Computed values

| compound | symmetry | case | theory | remark | hole mass (harmonic mean over directions) [m_e] |
|---|---|---|---|---|---|
| As2O3 | P-3m1 | - | revTPSS | - | 0.834 |
| CdZnGe2O6 | R3 | - | DFT (PBEsol) | doubtful | 2.526 |
| Cu2CdTiTe4 | I-42m | uniaxial [110] strain of -0.5% | DFT (PBE) | doubtful: the gap is so narrow that the bands may be inverted | 1.138 |
| CsH2PO4 | P21/m | - | revPBE+D3(BJ) | doubtful | 5.774 |